Within DFT-HSE06, NbMoAl in Imma, #74 is found to have a density of states within about 0.2 eV of the Fermi level of 0.530 states/eV per atom.
Within DFT-PBEsol, Pd3Au in Cmmm, #65 is found to have a volume of 15.1 Å³ per atom.
Within DFT-r2SCAN, Ca2LaS3 in P-3m1 is found to have a volume of 23.9 Å³ per atom.
ordered Sc0.75Ga0.25N in Cmmm, #65 (-1.5% biaxial strain in the (010) plane) was studied in DFT-PBEsol, where its calculated band gap equals 0.38 eV.
Y3PdZn3Si2 in P-62m, #189 was studied in PET-OMat-S (machine-learned potential) (remark: without LO-TO splitting), where its top optical phonon equals 285 cm⁻¹.
Within vdW-DF-C09, L12 Pt3Sn (-0.5% biaxial strain in the (111) plane) (remark: without LO-TO splitting) is found to have a top optical phonon of 184 cm⁻¹.
Within PET-OMat-S (machine-learned potential), BaAg4La in F-43m, #216 (remark: without LO-TO splitting) is found to have a top optical phonon of 131 cm⁻¹.
Within PET-OMat-S (machine-learned potential), Au3Sn2Pb in R32, #155 is found to have a bulk modulus of 67 GPa.